GeSn2Te2Se (C2) | DFT (r2SCAN) | density: 5.964 g/cm³ | mean distance to the nearest neighbour: 2.830 Å | lattice constant a: 7.481 Å | lattice constant b: 13.67 Å | lattice constant c: 7.505 Å | β of the conventional cell: 110.7 °
Li2AgAuHfS4 (I222) | DFT (r2SCAN) | density: 5.253 g/cm³ | mean distance to the nearest neighbour: 2.458 Å | lattice constant a: 5.913 Å | lattice constant b: 6.061 Å | lattice constant c: 11.03 Å | mean distance from the Hf site to its 4 nearest neighbours: 2.399 Å
Fr2NbSeI5 (I4mm) | hybrid DFT (HSE06) | density: 5.067 g/cm³ | mean distance to the nearest neighbour: 3.016 Å | lattice constant a: 8.279 Å | lattice constant c: 11.98 Å | mean distance from the I site to its first shell of neighbours: 2.853 Å
MgCdZn2S4 (I-4) | DFT (r2SCAN) | density: 3.790 g/cm³ | mean distance to the nearest neighbour: 2.379 Å | lattice constant a: 5.603 Å | lattice constant c: 11.05 Å | mean distance from Cd to its 4 nearest neighbours: 2.535 Å | mean distance from Mg to its 4 nearest neighbours: 2.449 Å
VIrGe (F-43m) | DFT (r2SCAN) | density: 10.74 g/cm³ | mean distance to the nearest neighbour: 2.512 Å | lattice constant a: 5.801 Å | mean distance from the Ir site to its 8 nearest neighbours: 2.512 Å
FeNi5Zn2C2 (I4/mmm) | DFT (r2SCAN) | density: 8.093 g/cm³ | mean distance to the nearest neighbour: 2.007 Å | lattice constant a: 5.306 Å | lattice constant c: 7.347 Å | mean distance from Fe to its 2 nearest neighbours: 1.819 Å | mean distance from Ni to its 2 nearest neighbours: 1.872 Å
Cs2AcLaSe3S (Pm) | hybrid DFT (HSE06) | density: 5.092 g/cm³ | mean distance to the nearest neighbour: 3.164 Å | lattice constant a: 7.825 Å | lattice constant b: 4.514 Å | lattice constant c: 8.708 Å | β of the conventional cell: 107.2 °
CaAuC2 (Amm2) | DFT (r2SCAN) | density: 7.239 g/cm³ | mean distance to the nearest neighbour: 1.889 Å | lattice constant a: 3.751 Å | lattice constant b: 4.804 Å | lattice constant c: 6.646 Å | mean distance from the Au site to its 4 nearest neighbours: 2.169 Å